GaAl₂ (No. 164)
functional: SCAN
electronic DOS in a window of about ±0.2 eV centered on the Fermi energy: 0.356 states/eV per atom
Fermi velocity averaged over the Fermi surface: 14.18 10⁵ m/s

Bi₂Te₃, freestanding sheet, -1% biaxial strain in its plane
functional: PBEsol
ionization potential: 5.34 eV

FePtNi₂ (No. 187), +2.4% uniaxial strain along [1-100]
functional: EAM (force field)
volume: 11.9 Å3/atom

MgZn₄S₃Se₂ (No. 160), -2.4% biaxial strain in the (0001) plane
functional: revPBE
calculated Eg: 1.84 eV